DFT results

- otherwise H-covered Si(001)-2×1, band of the rock of SiH2 bonded to Cl and Ge (one mode per cell) at the reacting site after the step SiH2Cl2(g) → SiH2Cl* + Cl* (at neighbouring atoms of two dimers in one row (bare Ge and bare Ge)), 2.4 nm² cell: DFT (PBEsol) (remark: not checked against measurements; the product may have lower forms; rough, from few k-points) integrated IR absorption intensity per cell, summed over both in-plane polarisations 0.5 km/mol